Computed values

Compound & Symmetry & System & experiment & Method & Remark & Result \\
\hline
Sn in place of one Si atom 1.9 Å below the Si-terminated PtSi(011) surface & - & axes b < a < c & - & RPBE on rescaled rev-vdW-DF2 geometries & the same calculation in rev-vdW-DF2 missed its lab check on pure metals; metastable, as the impurity lies lower away from the site & substitution energy (Sn taken from solid α-Sn, Si returned to solid Si) 0.99 eV; segregation energy (from the like site 5.1 Å deep, negative if this site is favored) 0.00 eV \\
bare TiN(100) & - & surface N atom (bonded to 5 Ti, and to Mo of the adsorbate; 0.1 Å above the adsorbate-free surface's top heavy atom) beside intact adsorbed MoCl5, coverage 0.86 per nm² & - & r2SCAN+rVV10 & may be in another magnetic state & shortest bond length N-Ti 2.08 Å; longest bond length N-Ti 2.16 Å; bond length N-Mo (to the adsorbate) 2.24 Å \\
clean Si0.25Ge0.75(001)-2×1 & - & band of the bend of SiH bonded to two Cl and Si (the lower in wavenumber of 2 such; one mode per cell) at the reacting site after the step SiH2Cl2(g) → SiHCl2* + H* (at the two atoms of one dimer (bare Si and bare Si)), 2.5 nm² cell & - & rev-vdW-DF2 & the product may have lower forms & harmonic wavenumber 711 cm-1 \\
adsorbate-free TiN(100) paired with non-crystalline SiO2 bearing 4.1 OH per square nanometre & - & initial uptake of tricarbonyl(trimethylenemethane)ruthenium after the inhibitor 1,2,4-triazole (100 Pa; a layer with a one-molecule gap in each cell wherever it stays), precursor at 10 Pa & - & transition-state theory on rev-vdW-DF2//r2SCAN+rVV10 (no better than guessing on published processes) & this method missed its lab check on sticking probabilities; first steps on ideal surfaces, not a film's selectivity; one patch of a glass that a learned potential made; the reference surface relaxed to a lower form; the slab has a lower form; this approach missed its lab check on selectivity; uptake on TiN(100) may be too low & log10 of the uptake rate on TiN(100) over that on SiO2 (150 °C) -7.3 \\
zero-bias MIM junction of FE Hf0.5Zr0.5O2(111) (Pca2_1) with Ru(0001) on both sides & - & 6 cation planes thick, ordered alloy, hcp Ru strained to fit the film, abrupt single-domain model, polarization counted from cubic fluorite, with 1/2 N added for each outermost cation at its top interface, polarized toward the top interface & - & r2SCAN+rVV10 & not checked against measurements & out-of-plane zero-field polarization of the structure in the film's middle (counted from cubic fluorite) 36.9 μC/cm²; electric displacement field in the film's middle 37.9 μC/cm²; out-of-plane strain in the film's middle (relative to the bulk at the same in-plane lattice) -0.1 %; mean out-of-plane polar cation-anion offset in the bulk 0.17 Å \\
gaseous FeBr(CO)4⁺ & - & singlet, cation of: bromotetracarbonyliron & - & ωB97X-D3(BJ) & a ground state's spin is unsure & largest C-Fe-C angle 170 degrees \\
aqueous cleavage of the Si-H bond of SiH(SiH3)2-H (a cluster model of silicon) by HO2⁻ (keeping its O-O bond) & - & 3 further explicit waters, etchant at 1 mol/L, associative path & - & ωB97M-V/SMD//B3LYP-D4 & this method missed its lab check & Gibbs energy of the reactant complex relative to the separated reactants (25 °C) 22.5 kJ/mol; Gibbs energy of the first transition state relative to the separated reactants (Si-O forms, 25 °C) 29.0 kJ/mol; Gibbs energy of the intermediate relative to the separated reactants (adduct, 25 °C) 20.8 kJ/mol; Gibbs energy of the second transition state relative to the separated reactants (Si-H breaks and H transfer, 25 °C) 75.7 kJ/mol; Gibbs energy of the product complex relative to the separated reactants (25 °C) -33.2 kJ/mol \\
the reactant complex of the gas-phase reaction MoO2Br2 + Si(OH)(OSiH3)3 → MoO2(OH)Br + SiBr(OSiH3)3 & - & singlet; second reactant: a molecular model of a lone silanol; surface modeled: silica & - & PW6B95-D3(BJ)//ωB97X-D3(BJ) & not checked against measurements & enthalpy at 298 K relative to the separated reactants -47.1 kJ/mol \\
Co (0001) surface, no adsorbates & - & etch step HF(g) → F (on 3 Co) + H (on 3 Co) (HF breaking its H-F bond), 0.84 nm² cell & - & RPBE//r2SCAN+rVV10 & not checked against measurements & activation barrier (from the adsorbed state) 0.61 eV; transition-state energy (relative to the separated reactants) 0.70 eV; reverse barrier 1.11 eV; overall barrier (largest rise from any state to a later one) 0.70 eV \\
the gas-phase reaction SiMe3(NiPr2) → SiMe3(NHiPr) + propene & - & - & - & ωB97M(2)//PBE0-D3(BJ) & not checked against measurements & activation enthalpy at 298 K (one step) 281.1 kJ/mol \\
reaction MoHCp(CO)3(g) → Mo(s) + 5/2 C2H2(g) + 3 CO(g) + 1/2 H2(g) & - & - & - & CCSD(T) with measured sublimation enthalpies & - & reaction enthalpy at 298 K 5.90 eV \\
electron-attachment-induced fragmentation of vapor-phase MgFCl into MgF⁻ and neutral Cl & - & - & - & CCSD(T)//ωB97X-D3(BJ) & not checked against measurements & thermochemical threshold energy at 0 K 3.36 eV \\
unsupported (110) slab of rutile TiO2 (space group P42/mnm) containing 4 cation layers & - & 2×1 cell, with 1 NH3 taken up on each face per 38 Å² cell & - & HSE06 on r2SCAN+rVV10 geometries & this method missed its lab check; sensitive to the arrangement of H; the k-mesh can miss a band edge & ionisation energy (from the bulk band edge, mean of both faces) 6.29 eV \\
pyridine adsorbed on Si(111), with one H on each top Si atom & - & coverage 0.87 per nm², intact & - & RPBE-D3//r2SCAN+rVV10 & not checked against measurements & adsorption energy (negative if bound) -0.31 eV \\
W-site Cl at the symmetric tilt grain boundary with (112) boundary plane and [1-10] tilt axis in C11b WSi2 & - & substituting on the most open W site, one solute atom per 0.82 nm² & - & r²SCAN & not checked against measurements; the solute relaxes over 1 Å off that site & segregation energy from a substitutional site in bulk WSi2 (negative if bound) -1.92 eV \\
clean amorphous InGaZnO4 surface & - & etch step Br2(g) → Br (on 1 In and 1 Zn) + Br (on 1 O) (Br2 breaking its Br-Br bond), 1.16 nm² cell & - & transition-state theory on RPBE//r2SCAN+rVV10 & not checked against measurements; a lower path may exist; one patch of a glass that a learned potential made & log10 of the rate constant of crossing the barrier in s⁻¹ (from an intermediate, 25 °C) 4.3; log10 of the rate constant of crossing the barrier in s⁻¹ (from an intermediate, 250 °C) 7.8; log10 of the rate constant of crossing the barrier in s⁻¹ (from an intermediate, 600 °C) 9.6 \\
adsorbed Mo monomer on compressively strained Cu(110) (1.5%, biaxial) & - & - & - & transition-state theory on r2SCAN+rVV10 & not checked against measurements; the adatom is metastable, as it's lower once it enters or rearranges the surface; functionals disagree on its spin; only a scale, as the barrier is under 3 kT & rate per path of hopping in the easiest direction (400 °C) 1.4e+11 s⁻¹ \\
PtTe & R-3m & r2SCAN structure & - & HSE06 + Boltzmann transport with a constant mean free path & the same calculation in r2SCAN missed its lab check; without dispersion, so weakly bound layers or chains may lie too far apart & ordinary weak-field Hall coefficient at 295 K (negative if electron-like) (field along a) 1.54 ×10⁻¹⁰ m³/C; ordinary weak-field Hall coefficient at 295 K (negative if electron-like) (field along c) 2.10 ×10⁻¹⁰ m³/C; ordinary weak-field Hall coefficient at 295 K (negative if electron-like) (averaged over directions) 1.72 ×10⁻¹⁰ m³/C \\
octafluorocyclobutane adsorbed on bare C54-TiSi2(001) & - & coverage 0.64 per nm², reacted: split into F (on Ti), C4F5 (on Ti) and 2 × F (on Si and Ti), 3 C-F bonds opened & - & optB88-vdW & not checked against measurements; the thin slab distorts; the surface is metastable, as it has a lower form; other products may be lower & reactive adsorption energy from the gas (negative if exothermic) -6.62 eV \\
amorphous SiO2 with 4.1 OH per nm² & - & surface O atom (bonded to H and Si, and to Mg of the adsorbate; 0.4 Å below the adsorbate-free surface's top heavy atom) beside the adsorbed product of the step O-H* + O-Mg(C5H5)* → (O)2Mg* + CpH (earlier: MgCp2 binds at O-H and loses Cp as CpH), coverage 0.69 per nm² & - & HSE06 ΔSCF on r2SCAN+rVV10 geometries & its lab check passed, but had no case like this; one small patch, and a learned potential made the glass; the surface is metastable, as it has a lower form; the product may have lower forms & core-level O 1s binding energy (from the vacuum level of the adsorbate-free surface, calibrated to one measured line) 540.54 eV; core-level O 1s binding-energy shift (relative to the substrate's own line) 2.37 eV \\
gaseous InF(OH)2 & - & - & - & PBE0-D3(BJ) & - & In-F distance (centre to ligand) 1.953 Å; In-O distance (centre to ligand) 1.958 Å; intrinsic atomic orbital charge on the central In 1.52 e; Bader charge on the central In 1.91 e \\
tetragonal Hf0.5Zr0.5O2:Ti (P42/nmc, Ti at 12.5% of cations) & - & clamped to the polar phase's (111) plane at 0% biaxial strain, in its own lowest orientation, one quasi-random Hf14Zr14Ti4O64 cell & - & r2SCAN+rVV10 & the tetragonal cell is distorted, and is tetragonal only on average & mean Bader charge of Ti 2.35 e; mean Bader charge of Hf 2.73 e; mean Bader charge of Zr 2.70 e; mean Bader charge of O -1.33 e \\
H interstitial in amorphous Ga-Zn-O (Ga:Zn = 1:5) & - & - & - & HSE06 (relaxed in HSE06) & a learned potential made the glass; not checked against measurements; some of its traps are shallow in r2SCAN, and may ionise in a larger cell & standard deviation over sites of the energy as a hydroxyl beside two trapped electrons less that as a hydride (charge -1) 0.26 eV \\
amorphous oxide of In and Zn in the atomic ratio 1:1 & - & Zn atom (bonded to 4 O; 3.92 Å from the defect) at interstitial H (charge -1; as H on metal; nearest metals Zn at 1.7 Å, Zn at 1.8 Å, In at 2.8 Å, Zn at 2.9 Å and Zn at 3.1 Å) & - & LAK on r2SCAN geometries & such values missed their lab check; a learned potential made the glass; usually not the lowest form at this charge & quadrupole coupling C_Q of ⁶⁷Zn 25.4 MHz \\
gas-phase dissociative ionization e⁻ + Ru(EtCp)(CO) → Ru(CO) + EtCp⁺ + 2 e⁻ & - & - & - & r2SCAN-D4//ωB97X-D3(BJ) & not checked against measurements; a ground state's spin is unsure & thermochemical threshold energy at 0 K 11.27 eV \\
gaseous GeMe3(OMe) & - & name: methoxytrimethylgermane & - & ωB97M-V without VV10//ωB97X-D3(BJ) & not checked against measurements & mean static electronic polarizability 12.7 Å³ \\
CoSi2(311) slab & Fm-3m & outer planes as cut: Si/Co/Si/Si at depths of 0.0/0.4/0.8/1.6 Å & CoSi2 (Fm-3m): work function 4.55 eV (polycrystal) & r2SCAN+rVV10//rev-vdW-DF2 & not checked against measurements & work function 4.99 eV \\
the gas-phase reaction [Sr(NH2)2]2 → 2 Sr(NH2)2 & - & - & - & a collision-limit estimate on r2SCAN-D4//PBE0-D3(BJ) & not checked against measurements & log10 of an upper bound on the high-pressure rate constant in s⁻¹ (200 °C) -11.9; log10 of an upper bound on the high-pressure rate constant in s⁻¹ (300 °C) -6.6; log10 of an upper bound on the high-pressure rate constant in s⁻¹ (400 °C) -2.8 \\
gaseous CHF2CHCF3 & - & - & - & ωB97M-V//ωB97X-D3(BJ) & not checked against measurements & adiabatic ionization energy (the cation is rearranged) 8.99 eV \\
surface-fluorinated wurtzite ZnO(10-10), θ(F) = 11.9 nm⁻² & - & reaction Zn* + 2 F* + CH4(g) → Zn vacancy + ZnF(CH3)(g) + HF(g) at a top Zn atom (originally bonded to 4 F and 1 O), 1.34 nm² cell & - & RPBE//r2SCAN+rVV10 & r2SCAN+rVV10 missed its lab check on which materials etch; the surface is metastable, as it has a lower form & overall reaction energy per atom removed 1.98 eV \\
sinoite (Si2N2O) & - & Al_Si–V_O pair, charge 0, spin 1/2, about C1 symmetry, nucleus: N with 2 Si at 1.69 to 1.70 Å and 1 Al at 1.80 Å, 3.88 Å from the atom with the most spin & - & HSE & this charge is never the stable one & principal ¹⁴N hyperfine value (smallest in size) 7.62 MHz; principal ¹⁴N hyperfine value (middle in size) 7.69 MHz; principal ¹⁴N hyperfine value (largest in size) 11.9 MHz; core-polarization part of the isotropic ¹⁴N hyperfine coupling -1.16 MHz \\
elementary step CH3NC(CH3)NC* + * → CH2NC(CH3)NC* + H* on Ir(111) & - & - & - & rev-vdW-DF2 & this method missed its lab check & activation barrier from the adsorbed reactant 0.50 eV \\